Computed values

With optB88-vdW, we obtain for a substitutional Ta impurity at the W site (Ta_{W}) (next to 6 Se) in ordered W0.75Mo0.25S0.5Se1.5 [Cm] (1/6 substitution) (remark: doubtful: it includes the strain energy of another functional's geometry) a ΔE_sub of -0.61 eV.